| Crystal | Space group | Functional | Result |
|---|---|---|---|
| ZrTi2H4 (zirconium titanium hydride) | Fd-3m | r2SCAN meta-GGA | main component Vzz of the EFG tensor at Zr 0.00 ×10²¹ V/m²; main component Vzz of the EFG tensor at Ti -3.24 ×10²¹ V/m²; Ti-site field-gradient asymmetry parameter 0.00; magnitude of the Ti quadrupole coupling constant 19.4 MHz; highest NQR transition frequency for Ti 4.15 MHz; main component Vzz of the EFG tensor at H 0.28 ×10²¹ V/m² |
| Re-Tc compound ReTc | P-6m2 | r2SCAN meta-GGA | main component Vzz of the EFG tensor at Re 2.25 ×10²¹ V/m²; Re-site field-gradient asymmetry parameter 0.00; magnitude of the Re quadrupole coupling constant 105 MHz; highest NQR transition frequency for Re 31.6 MHz; main component Vzz of the EFG tensor at Tc -5.53 ×10²¹ V/m²; Tc-site field-gradient asymmetry parameter 0.00 |
| La-Mg-Ga compound La5Mg4Ga | P4/mmm | r2SCAN meta-GGA | main component Vzz of the EFG tensor at Ga -3.51 ×10²¹ V/m²; Ga-site field-gradient asymmetry parameter 0.00; magnitude of the Ga quadrupole coupling constant 14.5 MHz; highest NQR transition frequency for Ga 7.26 MHz |
| PrMgPt | P-62m | r2SCAN meta-GGA | main component Vzz of the EFG tensor at Mg 0.77 ×10²¹ V/m²; Mg-site field-gradient asymmetry parameter 0.41; magnitude of the Mg quadrupole coupling constant 3.70 MHz; highest NQR transition frequency for Mg 1.08 MHz |
| Sc-Pt-Cu compound Sc5Pt4Cu | P4/mmm | r2SCAN meta-GGA | main component Vzz of the EFG tensor at Cu 1.40 ×10²¹ V/m²; Cu-site field-gradient asymmetry parameter 0.00; magnitude of the Cu quadrupole coupling constant 7.47 MHz; highest NQR transition frequency for Cu 3.74 MHz |
| Ce3W2N6 (cerium tungsten nitride) | I4/mmm | r2SCAN meta-GGA | main component Vzz of the EFG tensor at W 36.1 ×10²¹ V/m²; W-site field-gradient asymmetry parameter 0.00 |
| Sr-Rh-Pd-Bi compound Sr2RhPdBi4 | Amm2 | r²SCAN+rVV10 | main component Vzz of the EFG tensor at Rh -1.20 ×10²¹ V/m²; Rh-site field-gradient asymmetry parameter 0.15; main component Vzz of the EFG tensor at Pd 2.18 ×10²¹ V/m²; Pd-site field-gradient asymmetry parameter 0.96; magnitude of the Pd quadrupole coupling constant 34.8 MHz; highest NQR transition frequency for Pd 9.26 MHz |
| Au3BiSb (gold bismuth antimonide) | P-1 | r2SCAN meta-GGA | main component Vzz of the EFG tensor at Bi 27.1 ×10²¹ V/m²; Bi-site field-gradient asymmetry parameter 0.30; magnitude of the Bi quadrupole coupling constant 277 MHz; highest NQR transition frequency for Bi 45.8 MHz |
| Zr6CoNi | I4/mmm | r2SCAN meta-GGA | main component Vzz of the EFG tensor at Co -3.57 ×10²¹ V/m²; Co-site field-gradient asymmetry parameter 0.00; magnitude of the Co quadrupole coupling constant 36.3 MHz; highest NQR transition frequency for Co 7.77 MHz; main component Vzz of the EFG tensor at Ni 1.65 ×10²¹ V/m²; Ni-site field-gradient asymmetry parameter 0.00 |
| Zr3VCo8 | R3m | r2SCAN meta-GGA | main component Vzz of the EFG tensor at V 0.06 ×10²¹ V/m²; V-site field-gradient asymmetry parameter 0.00; magnitude of the V quadrupole coupling constant 0.074 MHz; highest NQR transition frequency for V 0.016 MHz |
| KCO | I4/mmm | r2SCAN meta-GGA | main component Vzz of the EFG tensor at O 16.4 ×10²¹ V/m²; O-site field-gradient asymmetry parameter 0.00; magnitude of the O quadrupole coupling constant 10.1 MHz; highest NQR transition frequency for O 3.04 MHz |
| Sr-Ag-Ga compound Sr2Ag12Ga5 | R-3m | r2SCAN meta-GGA | main component Vzz of the EFG tensor at Sr 2.56 ×10²¹ V/m²; Sr-site field-gradient asymmetry parameter 0.00; magnitude of the Sr quadrupole coupling constant 18.9 MHz; highest NQR transition frequency for Sr 3.15 MHz |
| Cs2AgCaBr5 (cesium silver calcium bromide) | Cmc21 | r²SCAN+rVV10 | main component Vzz of the EFG tensor at Ag 9.63 ×10²¹ V/m²; Ag-site field-gradient asymmetry parameter 0.51; main component Vzz of the EFG tensor at Ca 1.42 ×10²¹ V/m²; Ca-site field-gradient asymmetry parameter 0.72; magnitude of the Ca quadrupole coupling constant 1.40 MHz; highest NQR transition frequency for Ca 0.284 MHz |
| NiAuF6 (nickel gold fluoride) | C2/c | r²SCAN+U | main component Vzz of the EFG tensor at Ni 2.55 ×10²¹ V/m²; Ni-site field-gradient asymmetry parameter 0.68; magnitude of the Ni quadrupole coupling constant 9.98 MHz; highest NQR transition frequency for Ni 5.36 MHz |
| Ba2YF8 (barium yttrium fluoride) | C2/m | r2SCAN meta-GGA | main component Vzz of the EFG tensor at Ba -8.09 ×10²¹ V/m²; Ba-site field-gradient asymmetry parameter 0.78; magnitude of the Ba quadrupole coupling constant 46.1 MHz; highest NQR transition frequency for Ba 25.3 MHz; main component Vzz of the EFG tensor at Y 9.92 ×10²¹ V/m²; Y-site field-gradient asymmetry parameter 0.34 |
| Cu-Au-Zn compound Cu2Au2Zn3 | R-3m | r2SCAN meta-GGA | main component Vzz of the EFG tensor at Cu 1.65 ×10²¹ V/m²; Cu-site field-gradient asymmetry parameter 0.00; magnitude of the Cu quadrupole coupling constant 8.80 MHz; highest NQR transition frequency for Cu 4.40 MHz |